Formula & Case & Functional & Remark & Result \\
\hline
1:1 complex formation in water (MoO2(OH)2(H2O) + C6H6O ⇄ MoO2(C6H5O)(OH)(H2O)2) & ligand, in any protonation state: phenolate & ωB97M-V/SMD//B3LYP-D4 with 12 explicit outer waters plus a DLPNO-CCSD(T) correction found without them & not checked against measurements, and ωB97M-V/SMD's mean absolute error on binding constants is 1.8 log units & log10 of the equilibrium constant at 25 °C 4.0 \\
reaction [Ti(C2H3O2)(OH)3(H2O)] + C2H4O2 ⇌ [TiO(C2H3O2)2(H2O)2] + H2O in aqueous solution & ligand, in any protonation state: acetate & r²SCAN-D4/SMD//B3LYP-D4 with 12 explicit outer waters & not checked against measurements, and ωB97M-V/SMD's mean absolute error on binding constants is 1.8 log units & log10 of the equilibrium constant at 25 °C 1.6 \\
complexation reaction [WO4]²⁻ + C6H6O2 = [WO3(C6H4O2)(H2O)]²⁻ in water & ligand, in any protonation state: catecholate & DLPNO-CCSD(T)/CBS//B3LYP-D4 plus ωB97M-V/SMD solvation with no outer waters & not checked against measurements, and ωB97M-V/SMD's mean absolute error on binding constants is 8.1 log units & log10 of the equilibrium constant at 25 °C 2.9 \\
uptake of one C5H8O2 molecule by [NbO(OH)3(H2O)2](aq) to produce [NbO(C5H7O2)(OH)2(H2O)](aq) with loss of 2 H2O & ligand, in any protonation state: acetylacetonate & ωB97M-V/SMD//B3LYP-D4 with 12 explicit outer waters & not checked against measurements, and ωB97M-V/SMD's mean absolute error on binding constants is 1.8 log units & log10 of the equilibrium constant at 25 °C 6.4; standard Gibbs energy of reaction at 25 °C -36.5 kJ/mol \\
the aqueous equilibrium [Zr(OH)2(H2O)6]²⁺ + NO3⁻ + H⁺ ⇌ [Zr(NO3)(OH)(H2O)5]²⁺ + 2 H2O & ligand, in any protonation state: nitrate & r²SCAN-D4/SMD//B3LYP-D4 with 12 explicit outer waters & not checked against measurements, and ωB97M-V/SMD's mean absolute error on binding constants is 1.8 log units & log10 of the equilibrium constant at 25 °C 2.0 \\
uptake of one H2O2 molecule by [Zr(OH)4(H2O)2](aq) to produce [Zr(O2)(OH)2(H2O)2](aq) with loss of 2 H2O & ligand, in any protonation state: peroxide & PBE0-D3(BJ)/SMD//B3LYP-D4 with 12 explicit outer waters & not checked against measurements, and ωB97M-V/SMD's mean absolute error on binding constants is 1.8 log units & log10 of the equilibrium constant at 25 °C 3.3 \\
formation of [MoO3(C2H3O2)(C2H4O2)]⁻ and H2O from [MoO3(C2H3O2)(H2O)]⁻ and C2H4O2 in aqueous media & ligand, in any protonation state: acetate & r²SCAN-D4/SMD//B3LYP-D4 with 12 explicit outer waters & not checked against measurements, and ωB97M-V/SMD's mean absolute error on binding constants is 1.8 log units & log10 of the equilibrium constant at 25 °C -0.7 \\
reaction [TiO(OH)4]²⁻ + C3H4O4 ⇌ [TiO(C3H2O4)(OH)2]²⁻ + 2 H2O in aqueous solution & ligand, in any protonation state: malonate & PBE0-D3(BJ)/SMD//B3LYP-D4 with no outer waters & not checked against measurements, and ωB97M-V/SMD's mean absolute error on binding constants is 8.1 log units & log10 of the equilibrium constant at 25 °C 21.7 \\
reaction [NbOF(OH)2(H2O)2] + HF ⇌ [NbOF2(OH)(H2O)2] + H2O in aqueous solution & - & ωB97M-V/SMD//B3LYP-D4 with 12 explicit outer waters & not checked against measurements, and ωB97M-V/SMD's mean absolute error on binding constants is 1.8 log units & log10 of the equilibrium constant at 25 °C 4.7; standard Gibbs energy of reaction at 25 °C -27.1 kJ/mol \\
the aqueous equilibrium [TaO(OH)4(H2O)]⁻ + C6H6O2 ⇌ [TaO(C6H4O2)(OH)2(H2O)]⁻ + 2 H2O & ligand, in any protonation state: catecholate & PBE0-D3(BJ)/SMD//B3LYP-D4 with no outer waters & not checked against measurements, and ωB97M-V/SMD's mean absolute error on binding constants is 8.1 log units & log10 of the equilibrium constant at 25 °C 9.8 \\
the aqueous equilibrium [MoO4]²⁻ + C3H6O3 ⇌ [MoO3(C3H4O3)]²⁻ + H2O & ligand, in any protonation state: L-lactate & DLPNO-CCSD(T)/CBS//B3LYP-D4 plus ωB97M-V/SMD solvation with no outer waters & not checked against measurements, and ωB97M-V/SMD's mean absolute error on binding constants is 8.1 log units & log10 of the equilibrium constant at 25 °C 7.5 \\
uptake of one C5H9NO2 molecule by [Ti(OH)4(H2O)2](aq) to produce [Ti(C5H8NO2)(OH)3(H2O)](aq) with loss of 2 H2O & ligand, in any protonation state: L-prolinate & ωB97M-V/SMD//B3LYP-D4 with 12 explicit outer waters plus a DLPNO-CCSD(T) correction found without them & not checked against measurements, and ωB97M-V/SMD's mean absolute error on binding constants is 1.8 log units & log10 of the equilibrium constant at 25 °C 7.9 \\
reaction [NbOF2(OH)(H2O)2] + HF ⇌ [NbOF3(H2O)2] + H2O in aqueous solution & - & r²SCAN-D4/SMD//B3LYP-D4 with 12 explicit outer waters & not checked against measurements, and ωB97M-V/SMD's mean absolute error on binding constants is 1.8 log units & log10 of the equilibrium constant at 25 °C 2.0 \\
the aqueous equilibrium [Hf(OH)4(H2O)2] + CH3O3S⁻ + H⁺ ⇌ [Hf(CH3O3S)(OH)3(H2O)2] + H2O & ligand, in any protonation state: methanesulfonate & LC-ωPBE-D3(BJ)/SMD//B3LYP-D4 with no outer waters and a literature proton hydration energy & not checked against measurements, and ωB97M-V/SMD's mean absolute error on binding constants is 8.1 log units & log10 of the equilibrium constant at 25 °C 8.1 \\
formation of [Ge(C2O4)(OH)3(H2O)]⁻ and H2O from [Ge(OH)5]⁻ and C2H2O4 in aqueous media & ligand, in any protonation state: oxalate & DLPNO-CCSD(T)/CBS//B3LYP-D4 plus ωB97M-V/SMD solvation with no outer waters & not checked against measurements, and ωB97M-V/SMD's mean absolute error on binding constants is 8.1 log units & log10 of the equilibrium constant at 25 °C 11.3 \\
conversion of [Hf(OH)2(H2O)6]²⁺ to [Hf(C2H3O2)(OH)(H2O)4]²⁺ in water with uptake of one C2H4O2 and loss of 3 H2O & ligand, in any protonation state: acetate & r²SCAN-D4/SMD//B3LYP-D4 with 12 explicit outer waters & not checked against measurements, and ωB97M-V/SMD's mean absolute error on binding constants is 1.8 log units & log10 of the equilibrium constant at 25 °C 4.2 \\
the aqueous equilibrium [TaO(OH)3(H2O)2] + C7H5NO4 ⇌ [Ta(C7H3NO4)(OH)3(H2O)] + 2 H2O & ligand, in any protonation state: dipicolinate & PBE0-D3(BJ)/SMD//B3LYP-D4 with no outer waters & not checked against measurements, and ωB97M-V/SMD's mean absolute error on binding constants is 8.1 log units & log10 of the equilibrium constant at 25 °C 15.0 \\
formation of [MoOF2(OH)2]⁻ and H2O from [MoOF(OH)3]⁻ and HF in aqueous media & - & ωB97M-V/SMD//B3LYP-D4 with no outer waters & not checked against measurements, and ωB97M-V/SMD's mean absolute error on binding constants is 8.1 log units & log10 of the equilibrium constant at 25 °C 7.2; standard Gibbs energy of reaction at 25 °C -41.0 kJ/mol \\
binding of H2NSO3⁻ to [Ti(OH)4(H2O)2] in water with uptake of one H⁺ to form [Ti(H2NSO3)(OH)3(H2O)2] and H2O & ligand, in any protonation state: sulfamate & ωB97M-V/SMD//B3LYP-D4 with no outer waters and a literature proton hydration energy & not checked against measurements, and ωB97M-V/SMD's mean absolute error on binding constants is 8.1 log units & log10 of the equilibrium constant at 25 °C 1.6; standard Gibbs energy of reaction at 25 °C -9.2 kJ/mol \\
uptake of one C3H7NO2 molecule by [Hf(OH)4(H2O)2](aq) to produce [Hf(C3H6NO2)(OH)3(H2O)](aq) with loss of 2 H2O & ligand, in any protonation state: β-alaninate & LC-ωPBE-D3(BJ)/SMD//B3LYP-D4 with no outer waters & not checked against measurements, and ωB97M-V/SMD's mean absolute error on binding constants is 8.1 log units & log10 of the equilibrium constant at 25 °C 6.1 \\
the aqueous equilibrium [Zr(OH)4(H2O)2] + C3H4O4 ⇌ [Zr(C3H2O4)(OH)2(H2O)4] & ligand, in any protonation state: malonate & r²SCAN-D4/SMD//B3LYP-D4 with 12 explicit outer waters & not checked against measurements, and ωB97M-V/SMD's mean absolute error on binding constants is 1.8 log units & log10 of the equilibrium constant at 25 °C 8.3 \\
uptake of one C2H8O7P2 molecule by [NbO(OH)3(H2O)2](aq) to produce [NbO(C2H6O7P2)(OH)(H2O)2](aq) with loss of 2 H2O & ligand, in any protonation state: 1-hydroxyethane-1,1-diphosphonate & PBE0-D3(BJ)/SMD//B3LYP-D4 with no outer waters & not checked against measurements, and ωB97M-V/SMD's mean absolute error on binding constants is 8.1 log units & log10 of the equilibrium constant at 25 °C 13.8 \\
the aqueous equilibrium [Sb(OH)4]⁻ + C2H4O2 ⇌ [Sb(C2H3O2)(OH)3]⁻ + H2O & ligand, in any protonation state: acetate & DLPNO-CCSD(T)/CBS//B3LYP-D4 plus ωB97M-V/SMD solvation with no outer waters & not checked against measurements, and ωB97M-V/SMD's mean absolute error on binding constants is 8.1 log units & log10 of the equilibrium constant at 25 °C 8.4 \\
the aqueous equilibrium [MoO3(C2H3O2)(OH)]²⁻ + C2H4O2 ⇌ [MoO3(C2H3O2)2(H2O)]²⁻ & ligand, in any protonation state: acetate & PBE0-D3(BJ)/SMD//B3LYP-D4 with no outer waters & not checked against measurements, and ωB97M-V/SMD's mean absolute error on binding constants is 8.1 log units & log10 of the equilibrium constant at 25 °C 1.0 \\
binding of H2PO2⁻ to [Hf(OH)4(H2O)2] in water with uptake of one H⁺ to form [Hf(H2PO2)(OH)3(H2O)2] and H2O & ligand, in any protonation state: hypophosphite & LC-ωPBE-D3(BJ)/SMD//B3LYP-D4 with no outer waters and a literature proton hydration energy & not checked against measurements, and ωB97M-V/SMD's mean absolute error on binding constants is 8.1 log units & log10 of the equilibrium constant at 25 °C 14.6 \\
1:1 complex formation in water (MoO(OH)3(H2O) + NH3 ⇄ MoO(NH3)(OH)3(H2O)) & - & r²SCAN-D4/SMD//B3LYP-D4 with 12 explicit outer waters & not checked against measurements, and ωB97M-V/SMD's mean absolute error on binding constants is 1.8 log units & log10 of the equilibrium constant at 25 °C 2.6 \\
[Ge(HO2)2(OH)4]²⁻(aq) + H2O2(aq) ⇌ [Ge(HO2)3(OH)3]²⁻(aq) + H2O & ligand, in any protonation state: peroxide & r²SCAN-D4/SMD//B3LYP-D4 with 12 explicit outer waters & not checked against measurements, and ωB97M-V/SMD's mean absolute error on binding constants is 1.8 log units & log10 of the equilibrium constant at 25 °C -2.0 \\
1:1 complex formation in water (Zr(O2)(OH)2(H2O)2 + H2O2 ⇄ Zr(O2)2(H2O)4) & ligand, in any protonation state: peroxide & DLPNO-CCSD(T)/CBS//B3LYP-D4 plus ωB97M-V/SMD solvation with no outer waters & not checked against measurements, and ωB97M-V/SMD's mean absolute error on binding constants is 8.1 log units & log10 of the equilibrium constant at 25 °C 3.5 \\
the aqueous equilibrium [RuO(HO2)(O2)(OH)(H2O)] + H2O2 ⇌ [RuO(HO2)2(O2)(H2O)] + H2O & ligand, in any protonation state: peroxide & PBE0-D3(BJ)/SMD//B3LYP-D4 with no outer waters & not checked against measurements, and ωB97M-V/SMD's mean absolute error on binding constants is 8.1 log units; a ligand is largely a radical, so the oxidation state is only formal & log10 of the equilibrium constant at 25 °C 1.8 \\
reaction [WO2F2(H2O)2] + HF ⇌ [WOF3(OH)(H2O)] + H2O in aqueous solution & - & ωB97M-V/SMD//B3LYP-D4 with 12 explicit outer waters & not checked against measurements, and ωB97M-V/SMD's mean absolute error on binding constants is 1.8 log units & log10 of the equilibrium constant at 25 °C -0.2; standard Gibbs energy of reaction at 25 °C 1.4 kJ/mol \\
reaction [Ge(OH)4] + C2H5NO2 ⇌ [Ge(C2H4NO2)(OH)3] + H2O in aqueous solution & ligand, in any protonation state: acetohydroxamate & ωB97M-V/C-PCM//B3LYP-D4 with no outer waters & not checked against measurements, and ωB97M-V/SMD's mean absolute error on binding constants is 8.1 log units & log10 of the equilibrium constant at 25 °C 2.7 \\
the aqueous equilibrium [Hf(OH)4(H2O)2] + H4SiO4 ⇌ [Hf(H3SiO4)(OH)3(H2O)2] + H2O & ligand, in any protonation state: silicate & ωB97M-V/SMD//B3LYP-D4 with no outer waters & not checked against measurements, and ωB97M-V/SMD's mean absolute error on binding constants is 8.1 log units & log10 of the equilibrium constant at 25 °C 4.2; standard Gibbs energy of reaction at 25 °C -23.9 kJ/mol \\